{"compound": "SnGe3Si2N8", "space_group": "No. 6", "method": "DFT (r2SCAN)", "unit-cell parameter a [Å]": 7.936, "b-axis lattice constant [Å]": 3.076, "c-axis lattice parameter [Å]": 8.065, "conventional unit cell angle β [°]": 119.2}
{"compound": "Fe2B (diiron boride)", "space_group": "No. 140", "system": "(101)-oriented surface, 8.0 Å film", "experiment": "Fe2B (I4/mcm): work function 3.3 eV", "method": "DFT (PBEsol)", "E_vac − EF [eV]": 4.41}
{"compound": "NiCoSi4", "space_group": "No. 123", "system": "neutral v_Co, 24-atom cell, from the pure elements", "method": "DFT (PBE)", "remark": "doubtful: it includes the strain energy of another functional's geometry", "defect formation enthalpy ΔHf [eV]": 2.72}
{"compound": "cubic boron nitride(110) slab", "system": "7.6 Å film", "experiment": "bulk BN (zincblende, F-43m): band gap 6.4 eV (300 K)", "method": "HSE06@PBE", "calculated Eg [eV]": 3.94}